PBEsol ΔSCF on r²SCAN+rVV10 geometries run on distorted cubic TaN(100) without adsorbates, I atom (bonded to Si, and to Ta of the surface; one of 2 alike) of intact adsorbed SiH2I2, coverage 0.65 per nm² (remark: not checked against measurements; the thin slab distorts; the surface is metastable, as it has a lower form; the slab is probably too thin, so it may be 0.4 eV off; at best metastable, as a reacted form is lower) finished: I 3d5/2 binding energy shift relative to I bonded to Si in gas-phase SiH2I2 (work function of the adsorbate-free surface added) = -2.84 eV